DFT results

| formula | space group | case | theory | remark | result |
|---|---|---|---|---|---|
| clean Ru(0001) | - | band of the bend of CH bonded to two C and Ru (mixed with the C-C stretch of CH bonded to two C and Ru; the highest in wavenumber of 6 such; 2 modes per cell) at the reacting site after the step RuCp2 → C10H9Ru* + H* (RuCp2 dissociates at a C-H bond of a ring), 1.0 nm² supercell | r²SCAN+rVV10 | not checked against measurements; the product may have lower forms | infrared intensity (per cell, field normal to the surface) 0.4 km/mol |
| bare Si$_{0.5}$Ge$_{0.5}$(100) in the p(2×2) buckled-dimer reconstruction | - | etch step SF6(g) → 2 F (each on 1 Si) + SF4 (on 1 Ge), where the SF4 is held only through its F, with no bond from its S to the surface (SF6 breaking its S-F bond), 1.22 nm² supercell | HSE06-D3(BJ)//r²SCAN+rVV10 | not checked against measurements; one random arrangement of the alloy | activation barrier (from the adsorbed state) 0.74 eV; transition-state energy (relative to the separated reactants) 0.46 eV; reverse barrier 5.01 eV; overall barrier (largest rise from any state to a later one) 0.74 eV |
| a-InGaZnO (In:Ga:Zn = 2:1:1) | - | Ga atom (bonded to 5 O and 1 H; to 5 O without the defect; 1.89 Å from the defect) at interstitial H (charge -1; as H on metal; nearest metals In at 1.8 Å, Ga at 1.9 Å, Ga at 2.7 Å, Ga at 3.2 Å and In at 3.2 Å) | DFT (r2SCAN) | such values missed their lab check; a learned potential made the glass; the structure isn't a minimum in HSE06; usually not the lowest form at this charge; includes a lasting rearrangement of the glass | quadrupole coupling C_Q of ⁷¹Ga 6.7 MHz; field-gradient asymmetry η 0.50 |
| surface reaction CH$_{3}$OH(ads) → CH$_{3}$(ads) + OH(ads) on CO-covered Ir(111) (3.9 CO per nm²) | - | 1.03 nm² surface supercell | rev-vdW-DF2 | not checked against measurements | reaction energy (each species adsorbed separately) 0.11 eV |
| cyclic surface species [CH$_{2}$CH$_{2}$CH$_{2}$CHCH] on the Al termination of NiAl(100) | - | - | rev-vdW-DF2 | this method missed its lab check on binding energies | harmonic free energy of adsorption at 10 Pa (200 °C) -0.49 eV; harmonic free energy of adsorption at 10 Pa (300 °C) -0.22 eV; harmonic free energy of adsorption at 10 Pa (400 °C) 0.06 eV |
| oxygen vacancy near the a-La$_{2}$O$_{3}$/a-SiO$_{2}$ interface | - | site in the amorphous La$_{2}$O$_{3}$ film, 1.5 Å off interface 2, CN = 4 (La) | hybrid DFT (HSE06) | one site in one model | net spin moment (charge state 0) 0.00 μB; shortest distance across the vacancy, La-La (charge state 0) 3.92 Å; largest Hirshfeld spin of one atom, on La (charge state 0) -0.16 μB |
| β-PbF2(111) | - | reaction Pb(NMe2)2* → Pb vacancy + Pb(NMe2)2(g) at a top Pb atom (originally bonded to 7 F), 1.35 nm² cell | HSE06-D3(BJ)//r²SCAN+rVV10 | not checked against measurements; may include a rearrangement of the surface; the vacancy's form may be peculiar to r2SCAN+rVV10 | desorption energy of the etch product 2.11 eV |
| amorphous In-Ga-Zn oxide (In:Ga:Zn = 1:1:4) | - | H atom (neighbours Ga at 1.64 Å (which has 3 O), Zn at 1.83 Å (3 O); nearest O at 2.80 and 2.80 Å) at an O vacancy holding one H (charge +1; as H on metal; the missing O was bonded to 1 In, 1 Ga and 2 Zn; nearest metals Ga at 1.8 Å, Zn at 2.0 Å, In at 2.5 Å, Zn at 2.6 Å and Ga at 3.2 Å) | LAK on r²SCAN geometries | such values missed their lab check, which had only other elements; a learned potential made the glass | quadrupole coupling C_Q of ²H 0.063 MHz; field-gradient asymmetry η 0.41 |
| aqueous Si-N bond-breaking etch reaction between two HF molecules and the Si(NH$_{2}$)(OH)$_{2}$-NH$_{2}$ cluster model of SiN_x | - | microsolvated by 3 additional H2O, c(preassociated etchant) = 1 mol/L, associative path | B3LYP-D4/C-PCM | this method missed its lab check; ωB97M-V's Si-N barriers are far below those from measured etch rates | Gibbs energy rise at 25 °C (between the two points that set ωB97M-V's barrier) 37.6 kJ/mol |
| monoclinic Ga$_{2}$O$_{3}$ | - | substitutional zinc impurity at the gallium site next to a substitutional lithium impurity at the gallium site, lowest-energy configuration for each charge state | hybrid DFT (HSE06) | the pair may not be bound; the supercell may bias an open shell's anisotropy; not checked against measurements | change in formation energy at a hydrostatic volume change of -1.5% (charge -2, Fermi level at the valence band top) 107 meV; change in formation energy at a hydrostatic volume change of +1.5% (charge -2, Fermi level at the valence band top) -120 meV; change in formation energy at -2% biaxial strain in the (001) plane (charge -2, Fermi level at the valence band top) 154 meV; change in formation energy at +2% biaxial strain in the (001) plane (charge -2, Fermi level at the valence band top) -503 meV; change in formation energy at -1% strain under uniaxial stress along [100] (charge -2, Fermi level at the valence band top) 27 meV; change in formation energy at +1% strain under uniaxial stress along [100] (charge -2, Fermi level at the valence band top) -40 meV |
| a shorted capacitor of polar (Pca21) Hf0.5Zr0.5O2 (001) between Mo(110) electrodes | - | 8 cation planes thick, ordered alloy, bcc Mo strained to fit the film, abrupt single-domain model, polarization counted from cubic fluorite, with 1/2 O removed and 1/2 F added for each outermost cation at its top interface, at the bottom electrode | TASK on r²SCAN+rVV10 geometries | the same calculation in r2SCAN+rVV10 missed its lab check; includes any change in the interface's bonding | change in the electron barrier on polarization switching (pointing away from the electrode minus toward it) 0.06 eV |
| distorted, bare (100) slab of cubic TaN | - | surface N atom (bonded to 5 Ta, and to Mo of the adsorbate; 0.6 Å below the adsorbate-free surface's top heavy atom) beside intact adsorbed MoOCl4, surface coverage 0.65 nm⁻² | r²SCAN ΔSCF on r²SCAN+rVV10 geometries | its lab check passed, but had no case like this; the thin slab distorts; the surface is metastable, as it has a lower form; partly dissociated, with a bond stretched by over 18%; the slab is probably too thin, so it may be 0.4 eV off; at best metastable, as a reacted form is lower | core-level N 1s binding energy (from the Fermi level, calibrated to one measured line) 397.87 eV; core-level N 1s binding-energy shift (relative to the substrate's own line) -0.55 eV; initial-state part of the N 1s shift (relative to the substrate's own line) -0.58 eV; final-state (screening) part of the N 1s shift (relative to the substrate's own line) 0.03 eV |
| cubic W | No. 229 | Mg randomly substituted for W, c = 3.0/100 per lattice site | DFT-PBEsol | - | density of states at the Fermi level 0.43 states/(eV atom) |
| a-InGaZnO (In:Ga:Zn = 2:3:1) | - | O atom (bonded to 3 In and 1 Ga; 3.54 Å from the defect) at an O vacancy (charge +2; the missing O was bonded to 2 Ga and 1 Zn; nearest metals Zn at 2.2 Å, In at 2.5 Å, Ga at 2.7 Å, Ga at 3.0 Å and Zn at 3.2 Å) | DFT (r2SCAN) | such values missed their lab check; a learned potential made the glass; the sign means little, as η is near 1 | quadrupole coupling C_Q of ¹⁷O 2.94 MHz; field-gradient asymmetry η 0.98 |
| 3C-SiC (F-43m) with Cd on 3.12% of the Si sites (1.5×10²¹ cm⁻³) | - | periodic array of neutral dopants, at the undoped r2SCAN lattice, no spin-orbit coupling | HSE06 on r²SCAN geometries | not checked against measurements; the valence band edge is ill-defined | computed mean energy of the majority-spin impurity band in the gap (above the valence band edge) 0.14 eV; computed bottom of the majority-spin impurity band in the gap (above the valence band edge) -0.03 eV; computed top of the majority-spin impurity band in the gap (above the valence band edge) 0.22 eV; filling of the majority-spin impurity band in the gap 100 %; share on Cd of the majority-spin impurity band in the gap 13 %; share on Cd's neighbors of the majority-spin impurity band in the gap 32 % |
| a-InGaZnO (In:Ga:Zn = 1:3:2) | - | O atom (bonded to 1 Ga and 2 Zn; 3.43 Å from the defect) at interstitial H (charge +1; as a hydroxyl; nearest metals Ga at 2.4 Å, Zn at 2.6 Å, Ga at 2.7 Å, Ga at 2.9 Å and Zn at 3.0 Å) | HSE06 on r²SCAN geometries | such values missed their lab check; a learned potential made the glass | quadrupole coupling C_Q of ¹⁷O 4.84 MHz |